silicon-rich hydrogenated amorphous silicon nitride (SiN:H) with 13% H (modelled as Si52N56H16), one triplet O2 molecule, at one cell's lowest site, centred 2.46 Å from the nearest atom of the undisturbed glass, closest contact O to H 2.47 Å, at rest / r2SCAN+rVV10 (remark: the glass is a bond-switching model; the search can miss sites where the gas takes an electron or reacts) / Bader charge of the molecule: -0.09 e / share of the free molecule's spin that stays on it: 0.97 / bond length in the molecule: 1.229 Å / largest displacement of an atom of the glass: 0.12 Å / strain energy of the glass: 0.02 eV